Within r2SCAN+rVV10, AgAu5Se3 (P21/m) is found to have a volume of 21.3 Å³ per atom. KFeO2 (P212121) was studied in r2SCAN+U, where its modulus of elasticity in shear equals 26 GPa and its elastic modulus equals 68 GPa. Within r²SCAN, Mg3ScAlN4 (R-3m) is found to have a calculated E_gap of 1.92 eV. LaCrO3 (Imma) was studied in r2SCAN+U, where its calculated direct band gap equals 2.96 eV. Experiment gives LaCrO3 (Pnma) a band gap of 3.21 eV (powder). La7Zr5Os3O28 (R-3m) was studied in r2SCAN, by a search for non-collinear orders, where its net magnetic moment (non-collinear calculation) equals 0.00 μB per formula unit. Within r2SCAN+rVV10, Co3MnSe4 (Pmn21) is found to have a net magnetization of 0.25 μ_B/atom. A (110)-oriented surface of MnGe (P213) was studied in r²SCAN, where its surface energy per unit area equals 0.87 J/m2. Within r2SCAN+U, Ni7Mn23O40 (P-1) is found to have a density ρ of 5.08 g/cm³ and an energy relative to the most stable decomposition products of 15 meV/atom. CrFeAl (P4/nmm) was studied in r²SCAN, where its E_f equals -0.16 eV per atom. ordered Sc0.25In0.75N (P63mc) was studied in HSE06, where its calculated E_gap equals 2.06 eV. Nb2V4O9 (P3c1) was studied in r2SCAN, by a search for non-collinear orders, where its net magnetic moment (non-collinear calculation) equals 0.00 μB per formula unit. Within r²SCAN, Lu2Ta5V3Fe20 (I-4m2) is found to have a bulk modulus K of 154 GPa. TiPdAu3 (Cm) (double counting: fixed, bands: r2scan, kelvin: 600) was studied in r2SCAN+DMFT at 600 K with a fixed double counting, where its minimum of the magnetic-ion character at the VBM and at the CBM (DMFT, 0 if gapless or if the gap is set by a wide band) equals 0.00 %. Within r2SCAN+rVV10, Ag2MnSe3S (Pmn21) is found to have an E_f of -0.30 eV per atom. Within r²SCAN, ZnScNb2N5 (P3m1) is found to have a maximum on-site magnetic moment of 0.15 μB, a saturation magnetisation μ_0M_s of 0.01 T, an absolute spin polarisation at the Fermi level of 13 % and an E(lowest non-FM order) − E(FM) of 11 meV per magnetic atom. Within r²SCAN, Mn3FeIr2 (Amm2) (remark: the magnetic order is undecided) is found to have an E(lowest non-FM order) − E(FM) of -300 meV per magnetic atom. Within r²SCAN, Mn3GeC (I4/mcm) is found to have a net magnetization of 0.21 μ_B/atom. Rb7InGe8Te12 (R3) was studied in HSE06, where its calculated direct band gap equals 1.96 eV and its calculated SOC-corrected band gap equals 1.86 eV. Within r²SCAN, AuAl (I41/amd) is found to have a density ρ of 10.70 g/cm³, an energy relative to the most stable decomposition products of 30 meV/atom, a cohesive energy of the solid of 3.89 eV per atom and a D(E_F) of 0.22 per eV per atom. As measured, AuAl (distorted MnP (B31) type, P21/m) has a density of 11 g/cm³ (X-ray density, Guinier X-ray diffraction). LaGeO2(PO4) (P-1) was studied in r2SCAN+rVV10, where its E_f equals -2.78 eV per atom. Within r²SCAN, Sc16RuGa6Al9 (Fm-3m) is found to have a density ρ of 4.10 g/cm³, an energy relative to the most stable decomposition products of 59 meV/atom, a cohesive energy of the solid of 4.30 eV per atom and a D(E_F) of 0.43 per eV per atom. Within r²SCAN, Ti2RhCu2Ge2Si2 (P4/nmm) (no spin) is found to have a volume of 14.7 Å³ per atom. Within r²SCAN, a (100)-oriented surface of cubic FeGe is found to have a work function φ of 4.58 eV. AgGaNb2S5 (P21/m) was studied in r2SCAN+rVV10, where its calculated direct band gap equals 0.33 eV.